Calculated properties

Task: estimate the HISS result for orthorhombic Y2FeNiGe4 (Amm2, No. 38).
Answer: cell volume per atom 17.5 Å^3/atom

Q: What does TASK give for orthorhombic sulphur (Cmcm, No. 63) (at 1.5 GPa)?
A: The effective mass of electrons is 0.36 mₑ.

Q: What does r2SCAN+D3(BJ) give for orthorhombic carbon diselenide (Cmce, No. 64)?
A: The strong optical absorption onset E_onset at 10 μm⁻¹ is 2.570 eV, the reflectance (589 nm) is 24.36 %, the index of refraction n for 589 nm light is 2.949, the extinction coefficient at 589 nm is 0.000, the index of refraction n for 193 nm light is 1.336 and the extinction coefficient at 193 nm is 0.507.

Task: estimate the PET-OMat-S (machine-learned potential) result for In4PSb3 (R3m).
Answer: ΔHf -0.10 eV atom⁻¹

Q: What does PBEsol give for triclinic KAuSe2O8 (P-1, No. 2)?
A: The lowest zone-center optical phonon frequency (negative if imaginary) is 54.90 cm⁻¹, the average ε∞ is 3.052, the strong optical absorption onset E_onset at 10 μm⁻¹ is 2.637 eV, the reflectance (589 nm) is 14.35 %, the index of refraction n for 589 nm light is 2.219 and the extinction coefficient at 589 nm is 0.003.

Q: What does PBEsol give for MgInF5 (Immm)?
A: The median energy of optical excitations is 12.13 eV.

Q: What does HSE06 give for tetragonal Ta5Cr4Ni (P4/mmm, No. 123)?
A: The DOS within ~0.2 eV of EF is 0.572 states/eV per atom.

Q: What does mBJ give for rhombohedral ordered SnS1.5Se0.25Te0.25 (R3m, No. 160)?
A: The calculated bandgap energy is 1.05 eV.